With r2SCAN meta-GGA, we obtain for an O atom (bonded to 1 In, 2 Ga and 1 Zn; 2.89 Å from the defect) at interstitial H (charge -1; as a hydroxyl; nearest metals Ga at 2.3 Å, Zn at 2.4 Å, In at 2.6 Å, Zn at 2.9 Å and In at 3.0 Å) in a-InGaZnO4 (low density, 4.75 g/cc) (remark: such values missed their lab check; a learned potential made the glass; metals trap two of the electrons, and in HSE06 such forms are almost never as stable as charge +1) a NQCC C_Q for ¹⁷O of 2.93 MHz and an asymmetry η_Q of the quadrupole coupling tensor of 0.41. Calculations on an O atom (bonded to 2 In and 1 Ga; 3.29 Å from the defect) at an O vacancy (charge 0; the missing O was bonded to 3 In; nearest metals In at 1.5 Å, In at 2.1 Å, In at 2.5 Å, Zn at 2.8 Å and Zn at 3.3 Å) in amorphous oxide with a metal composition of In:Ga:Zn = 4:2:3 with r2SCAN meta-GGA (remark: such values missed their lab check; a learned potential made the glass) yield a NQCC C_Q for ¹⁷O of 4.21 MHz and an asymmetry η_Q of the quadrupole coupling tensor of 0.17. Calculations on an O atom (bonded to 1 In, 1 Ga and 2 Zn; 2.73 Å from the defect) at an O vacancy holding one H (charge -1; as H on metal; the missing O was bonded to 2 In, 1 Ga and 1 Zn; nearest metals Zn at 1.9 Å, In at 2.0 Å, In at 2.5 Å, Ga at 2.6 Å and Zn at 3.2 Å) in amorphous oxide with a metal composition of In:Ga:Zn = 2:1:2 with r2SCAN meta-GGA (remark: such values missed their lab check; a learned potential made the glass; metals trap two of the electrons, and in HSE06 such forms are almost never as stable as charge +1) yield a NQCC C_Q for ¹⁷O of -1.59 MHz and an asymmetry η_Q of the quadrupole coupling tensor of 0.70. Calculations on an O atom (bonded to 3 In and 1 Ga at 2.10 to 2.27 Å) in non-crystalline In-Ga oxide of metal composition In:Ga = 3:1 (defect-free, quenched sample 1) with LAK on r2SCAN geometries (remark: such values missed their lab check; a learned potential made the glass) yield a NQCC C_Q for ¹⁷O of 1.95 MHz. Calculations on an O atom (bonded to 3 In; to 4 In without the defect; 2.91 Å from the defect) at an O vacancy holding one H (charge -1; as H on metal; the missing O was bonded to 1 In, 1 Ga and 1 Zn; nearest metals Ga at 1.8 Å, Zn at 2.1 Å, In at 2.7 Å, In at 3.0 Å and Zn at 3.0 Å) in amorphous oxide with a metal composition of In:Ga:Zn = 5:1:6 with r2SCAN meta-GGA (remark: such values missed their lab check; a learned potential made the glass; it may ionize in a larger cell; metals trap two of the electrons, and in HSE06 such forms are almost never as stable as charge +1; includes a lasting rearrangement of the glass) yield a NQCC C_Q for ¹⁷O of 3.30 MHz and an asymmetry η_Q of the quadrupole coupling tensor of 0.56. Calculations on an O atom (bonded to 3 In and 1 Ga at 2.06 to 2.27 Å) in amorphous oxide with a metal composition of In:Ga:Zn = 10:1:1 (defect-free, quenched sample 3) with r2SCAN with semicore states (remark: such values missed their lab check; a learned potential made the glass) yield a NQCC C_Q for ¹⁷O of -2.63 MHz. Calculations on an O atom (bonded to 1 In and 2 Zn; 1.72 Å from the defect) at interstitial H (charge +1; as a hydroxyl; nearest metals In at 2.5 Å, In at 2.7 Å, In at 2.7 Å, Zn at 2.8 Å and Zn at 2.9 Å) in amorphous In-Zn oxide (In:Zn = 1:1) with HSE06 on r2SCAN geometries (remark: such values missed their lab check; a learned potential made the glass; includes a lasting rearrangement of the glass) yield a NQCC C_Q for ¹⁷O of -3.40 MHz. Calculations on an O atom (neighbours Ga at 1.80 Å (which has 4 O), Ga at 1.82 Å (3 O), In at 2.16 Å (6 O); 2.61 Å from the defect) at an O vacancy holding one H (charge +1; as H on metal; the missing O was bonded to 1 In and 2 Ga; nearest metals Ga at 1.9 Å, Ga at 1.9 Å, In at 2.7 Å, Zn at 3.4 Å and In at 3.5 Å) in amorphous oxide with a metal composition of In:Ga:Zn = 1:3:2 with HSE06 on r2SCAN geometries (remark: such values missed their lab check; a learned potential made the glass) yield a NQCC C_Q for ¹⁷O of 5.03 MHz and an asymmetry η_Q of the quadrupole coupling tensor of 0.53. Calculations on an O atom (bonded to 2 In and 1 Ga; 3.17 Å from the defect) at interstitial H (charge +1; as a hydroxyl; nearest metals Zn at 2.4 Å, Zn at 2.6 Å, In at 2.7 Å, In at 2.7 Å and In at 2.8 Å) in amorphous oxide with a metal composition of In:Ga:Zn = 2:2:1 with LAK on r2SCAN geometries (remark: such values missed their lab check; a learned potential made the glass) yield a NQCC C_Q for ¹⁷O of 4.10 MHz. With r2SCAN meta-GGA, we obtain for an O atom (bonded to 2 In, 1 Ga and 1 Zn; 3.26 Å from the defect) at an O vacancy holding two H (charge +2; as one H on metal and a hydroxyl; the missing O was bonded to 1 In, 1 Ga and 1 Zn; nearest metals Ga at 1.8 Å, Zn at 2.1 Å, In at 2.1 Å, Ga at 3.0 Å and Zn at 3.6 Å) in amorphous oxide with a metal composition of In:Ga:Zn = 2:1:1 (remark: such values missed their lab check; a learned potential made the glass; includes a lasting rearrangement of the glass) a NQCC C_Q for ¹⁷O of 3.25 MHz and an asymmetry η_Q of the quadrupole coupling tensor of 0.65. Calculations on an O atom (bonded to 3 Ga; 3.63 Å from the defect) at interstitial H (charge -1; as a hydroxyl; nearest metals Ga at 2.6 Å, Ga at 2.6 Å, Ga at 2.7 Å, Ga at 2.8 Å and Ga at 2.8 Å) in non-crystalline In-Ga oxide of metal composition In:Ga = 1:5 with LAK on r2SCAN geometries (remark: such values missed their lab check; a learned potential made the glass; metals trap two of the electrons, and in HSE06 such forms are almost never as stable as charge +1; includes a lasting rearrangement of the glass) yield a NQCC C_Q for ¹⁷O of 5.13 MHz. Calculations on an O atom (bonded to 4 Zn at 1.94 to 2.14 Å) in non-crystalline In-Zn oxide of metal composition In:Zn = 1:5 (defect-free, quenched sample 1) with r2SCAN with semicore states (remark: such values missed their lab check; a learned potential made the glass) yield a NQCC C_Q for ¹⁷O of -2.06 MHz. Calculations on an O atom (bonded to 3 In and 1 Zn at 2.10 to 2.26 Å) in amorphous In-Ga-Zn oxide (In:Ga:Zn = 4:1:1) (defect-free, quenched sample 3) with LAK on r2SCAN geometries (remark: such values missed their lab check; a learned potential made the glass) yield a NQCC C_Q for ¹⁷O of 2.23 MHz. With HSE06 on r2SCAN geometries, we obtain for an O atom (bonded to 3 In and 1 Ga; 2.74 Å from the defect) at an O vacancy holding two H (charge 0; as two H on metals; the missing O was bonded to 3 In and 1 Zn; nearest metals In at 2.1 Å, Zn at 2.3 Å, In at 2.5 Å, In at 2.6 Å and Zn at 3.4 Å) in amorphous oxide with a metal composition of In:Ga:Zn = 1:1:2 (remark: such values missed their lab check; a learned potential made the glass; includes a lasting rearrangement of the glass) a NQCC C_Q for ¹⁷O of 2.52 MHz. Calculations on an O atom (bonded to 2 In and 1 Ga; 2.86 Å from the defect) at an O vacancy (charge 0; the missing O was bonded to 1 In and 2 Ga; nearest metals Ga at 1.4 Å, Ga at 1.6 Å, In at 2.6 Å, In at 3.8 Å and In at 3.9 Å) in non-crystalline In-Ga oxide of metal composition In:Ga = 1:1 with HSE06 on r2SCAN geometries (remark: such values missed their lab check; a learned potential made the glass) yield a NQCC C_Q for ¹⁷O of 4.09 MHz.